[PBEsol+D3(BJ)] Sn2GeSi7C2 [Cm] (remark: doubtful: it includes the strain energy of another functional's geometry): ΔH_mix relative to Ge3Si7C2 (Cm) and Sn3Si7C2 (Cm) = 48.99 meV atom⁻¹